Calculated properties

formula  symmetry  theory  remark  result
AgCd₂GaSe₄  I4̄2m  PET-OMAD-S (machine-learned potential)  -  single-crystal elastic constant C44 23.87 GPa; Hill-averaged Poisson ratio 0.354; longitudinal sound speed in the polycrystalline material 3.660 km s⁻¹; polycrystalline shear wave velocity 1.740 km s⁻¹; Debye temperature from elastic wave velocities 196.3 K
LaTiRh₂Zn  I4̄m2  SevenNet-l3i5 (machine-learned potential)  -  single-crystal elastic constant C44 17.07 GPa; Hill-averaged Poisson ratio 0.426; longitudinal sound speed in the polycrystalline material 4.372 km s⁻¹; polycrystalline shear wave velocity 1.565 km s⁻¹; Debye temperature from elastic wave velocities 197.7 K
Zn5S3Te2  R3m  Stillinger-Weber (force field)  -  single-crystal elastic constant C44 25.99 GPa; Hill-averaged Poisson ratio 0.346; longitudinal sound speed in the polycrystalline material 5.612 km s⁻¹; polycrystalline shear wave velocity 2.725 km s⁻¹; Debye temperature from elastic wave velocities 319.1 K
PtPdCu6  P4/mmm  MACE-MPA-0 (machine-learned potential)  -  single-crystal elastic constant C44 88.05 GPa; Hill-averaged Poisson ratio 0.329; longitudinal sound speed in the polycrystalline material 4.511 km s⁻¹; polycrystalline shear wave velocity 2.275 km s⁻¹; Debye temperature from elastic wave velocities 323.5 K
BaAuAlGe2  I4mm  MACE-MPA-0 (machine-learned potential)  -  single-crystal elastic constant C44 31.48 GPa; Hill-averaged Poisson ratio 0.316; longitudinal sound speed in the polycrystalline material 3.418 km s⁻¹; polycrystalline shear wave velocity 1.774 km s⁻¹; Debye temperature from elastic wave velocities 206.5 K
ScRuNiIn  F4̄3m  GAM  -  single-crystal elastic constant C44 88.18 GPa; Hill-averaged Poisson ratio 0.262; longitudinal sound speed in the polycrystalline material 5.177 km s⁻¹; polycrystalline shear wave velocity 2.938 km s⁻¹; Debye temperature from elastic wave velocities 382.2 K
AgAlSiO₄  I4̄  PET-MAD-S 1.6+D3(BJ) (machine-learned potential)  -  single-crystal elastic constant C44 37.16 GPa; Hill-averaged Poisson ratio 0.321; longitudinal sound speed in the polycrystalline material 5.538 km s⁻¹; polycrystalline shear wave velocity 2.843 km s⁻¹; Debye temperature from elastic wave velocities 400.5 K
ZnSe₂C₂O₆F₆  R3̄  SevenNet-0+D3(BJ) (machine-learned potential)  -  single-crystal elastic constant C44 10.08 GPa; highest Gamma-point phonon wavenumber of the calculated cell 1091 cm^-1; Hill-averaged Poisson ratio 0.245
LaCaAuAg  F4̄3m  PBEsol  -  single-crystal elastic constant C44 25.27 GPa; isotropically averaged Drude plasma energy 4.537 eV; bulk resistivity × MFP, directional mean 12.68 10⁻¹⁶ Ω m²; Hill-averaged Poisson ratio 0.339; longitudinal sound speed in the polycrystalline material 3.361 km s⁻¹; polycrystalline shear wave velocity 1.659 km s⁻¹
Ga₆NP₄As  P3m1  GFN1-xTB (tight binding)  -  single-crystal elastic constant C44 31.13 GPa; Hill-averaged Poisson ratio 0.279; theoretical Vickers hardness (Hv, empirical model) 5.351 GPa; longitudinal sound speed in the polycrystalline material 5.294 km s⁻¹; polycrystalline shear wave velocity 2.932 km s⁻¹; Debye temperature from elastic wave velocities 351.4 K
Sr₂PtH₄  I4/mmm  PET-OMAD-S (machine-learned potential)  -  single-crystal elastic constant C44 19.73 GPa; Hill-averaged Poisson ratio 0.254; longitudinal sound speed in the polycrystalline material 3.540 km s⁻¹; polycrystalline shear wave velocity 2.034 km s⁻¹; Debye temperature from elastic wave velocities 278.5 K
LuYInGa  P4mm  MACE-MPA-0 (machine-learned potential)  doubtful: it relaxed to a cell whose proportions differ from the given one's by over 8%  single-crystal elastic constant C44 32.56 GPa; Hill-averaged Poisson ratio 0.353; longitudinal sound speed in the polycrystalline material 3.373 km s⁻¹; polycrystalline shear wave velocity 1.608 km s⁻¹; Debye temperature from elastic wave velocities 185.9 K
Ta₄Co₃  P6/mmm  PET-OMat-S (machine-learned potential)  -  single-crystal elastic constant C44 57.45 GPa; Hill-averaged Poisson ratio 0.304; longitudinal sound speed in the polycrystalline material 4.731 km s⁻¹; polycrystalline shear wave velocity 2.508 km s⁻¹; Debye temperature from elastic wave velocities 340.9 K
K5NCl2  R-3m  PET-MAD-S 1.6 (machine-learned potential)  -  single-crystal elastic constant C44 10.60 GPa; Hill-averaged Poisson ratio 0.302; longitudinal sound speed in the polycrystalline material 3.645 km s⁻¹; polycrystalline shear wave velocity 1.940 km s⁻¹; Debye temperature from elastic wave velocities 206.5 K
CdHgZn₂Se₄  P3m1  PET-OMAD-S (machine-learned potential)  -  single-crystal elastic constant C44 17.06 GPa; Hill-averaged Poisson ratio 0.344; longitudinal sound speed in the polycrystalline material 3.598 km s⁻¹; polycrystalline shear wave velocity 1.752 km s⁻¹; Debye temperature from elastic wave velocities 199.6 K
Ti₂Si₃C₅  R3m  PET-OMAD-S (machine-learned potential)  -  single-crystal elastic constant C44 50.79 GPa; Hill-averaged Poisson ratio 0.302; longitudinal sound speed in the polycrystalline material 9.232 km s⁻¹; polycrystalline shear wave velocity 4.915 km s⁻¹; Debye temperature from elastic wave velocities 727.4 K
RbNaMg₂As₂  P4mm  PET-OMat-S (machine-learned potential)  -  single-crystal elastic constant C44 9.16 GPa; Hill-averaged Poisson ratio 0.215; longitudinal sound speed in the polycrystalline material 3.254 km s⁻¹; polycrystalline shear wave velocity 1.960 km s⁻¹; Debye temperature from elastic wave velocities 213.2 K
SrNiSi₂  R3̄m  MACE-MPA-0 (machine-learned potential)  -  single-crystal elastic constant C44 49.07 GPa; Hill-averaged Poisson ratio 0.241; longitudinal sound speed in the polycrystalline material 5.895 km s⁻¹; polycrystalline shear wave velocity 3.445 km s⁻¹; Debye temperature from elastic wave velocities 425.4 K
MgHfNiZn  F-43m  PBEsol  -  single-crystal elastic constant C44 75.48 GPa; isotropically averaged Drude plasma energy 4.000 eV; bulk resistivity × MFP, directional mean 14.25 10⁻¹⁶ Ω m²; Hill-averaged Poisson ratio 0.300; longitudinal sound speed in the polycrystalline material 4.641 km s⁻¹; polycrystalline shear wave velocity 2.482 km s⁻¹
MgScPdIn  F4̄3m  HSE06  -  single-crystal elastic constant C44 51.16 GPa; Hill-averaged Poisson ratio 0.346
Ga3B2As4Sb  R3m  PET-MAD-S 1.6 (machine-learned potential)  -  single-crystal elastic constant C44 44.45 GPa; Hill-averaged Poisson ratio 0.241; theoretical Vickers hardness (Hv, empirical model) 7.399 GPa; longitudinal sound speed in the polycrystalline material 5.148 km s⁻¹; polycrystalline shear wave velocity 3.009 km s⁻¹; Debye temperature from elastic wave velocities 365.9 K
W3Ti  P4/mmm  PET-OMAD-S (machine-learned potential)  -  single-crystal elastic constant C44 74.25 GPa; Hill-averaged Poisson ratio 0.361; longitudinal sound speed in the polycrystalline material 4.605 km s⁻¹; polycrystalline shear wave velocity 2.151 km s⁻¹; Debye temperature from elastic wave velocities 288.9 K
Sn₂Ge₃SiN₈  R3m  PET-OMat-S (machine-learned potential)  -  single-crystal elastic constant C44 117.0 GPa; Hill-averaged Poisson ratio 0.231; theoretical Vickers hardness (Hv, empirical model) 18.88 GPa; longitudinal sound speed in the polycrystalline material 7.490 km s⁻¹; polycrystalline shear wave velocity 4.430 km s⁻¹; Debye temperature from elastic wave velocities 655.3 K
TiRhCu₂  P4/mmm  PET-MAD-S 1.6 (machine-learned potential)  -  single-crystal elastic constant C44 97.69 GPa; Hill-averaged Poisson ratio 0.323; longitudinal sound speed in the polycrystalline material 5.386 km s⁻¹; polycrystalline shear wave velocity 2.752 km s⁻¹; Debye temperature from elastic wave velocities 389.6 K